Calculated properties

* hydroxylated α-Al2O3(0001), with 15.3 bridging OH per nm², Cl atom (in Cl3Ti; bonded to Ti; accepting an H bond from O; Cl-Ti 2.34 Å) of the adsorbed product of the step O-H* + TiCl4 → O-TiCl3* + HCl, coverage 0.73 per nm²: HSE06 ΔSCF on r2SCAN+rVV10 geometries (remark: its lab check passed, but had no case like this; the product may have lower forms) chlorine 2p3/2 ionisation energy referred to the adsorbate-free surface's vacuum level after calibration against a single measured line 202.05 eV